Calculated properties

Lu5Co2In4 in Pbam | PBE | formation energy -0.43 eV/atom
Sr2NbPbO6 in P4/mmm, at 12 GPa | revTPSS | density of states at the Fermi level 0.062 states/eV per atom
AuGaSe2 in R3m | PBE | density of states within about 0.2 eV of the Fermi level 0.247 states/eV per atom | mean Fermi velocity 3.504 10⁵ m/s | shear modulus (Hill average) 9.43 GPa | Young's modulus (Hill average) 26.55 GPa | elastic constant C11 80.10 GPa | elastic constant C12 67.42 GPa
ordered Zr0.5Ti0.5Si in Pmc2_1 | PBE | lattice constant a 3.728 Å | lattice constant b 5.182 Å | lattice constant c 6.814 Å | density 4.926 g/cm³ | mean distance to the nearest neighbour 2.549 Å
ordered Hf0.5Ti0.5S2, 2D slab | r2SCAN | mean distance to the nearest neighbour 2.461 Å | height between the outermost atoms 2.867 Å | lattice constant a 3.547 Å | lattice constant b 6.134 Å | mean distance from the S site to its 3 nearest neighbours 2.488 Å
cubic LaAlO3 | HSE06@PBE | theoretical band gap 5.11 eV [lab value: LaAlO3 (perovskite, R-3c): band gap = 5.6 eV]
TiSnSi2O8 in Pm | PBEsol | mean distance from the Ti site to its 6 nearest neighbours 1.943 Å
CrPSe4, 2D slab, in-plane ε_xx = ε_yy = +1.5% | PBEsol | largest spin moment on one atom 2.816 μB | energy relative to the unstrained cell 3.171 meV/atom | mean in-plane stress, positive in tension 0.954 N/m
ZrSe2 in P-3m1 | rev-vdW-DF2 | shear modulus (Hill average) 23.71 GPa | Young's modulus (Hill average) 57.73 GPa | elastic constant C11 113.2 GPa | elastic constant C12 23.50 GPa | elastic constant C13 9.19 GPa
antifluorite Mg2Pb, ε_[001] = +3%, uniaxial | EAM (force field) | lowest optical phonon at the zone centre (negative if imaginary) 152.8 cm⁻¹
B20 FeSi | PBE | volume 11.1 Å³/atom
InGa3Se3S in P3m1, (0001) biaxial strain, ε = -2% | optB88-vdW | electron effective mass 0.13 m_e